With r²SCAN, we obtain for Gd2Re3Ru (P63/mmc) a largest atomic moment of 7.11 μB, a magnetisation of 1.43 T, a size of the spin polarisation at Fermi level of 21 % and a lead of parallel spins over the best other order of 23 meV per magnetic atom.
With r²SCAN, we obtain for Na2CoN (No. 123) a largest atomic moment of 1.37 μB, a magnetisation of 0.00 T and a lead of parallel spins over the best other order of -325 meV per magnetic atom.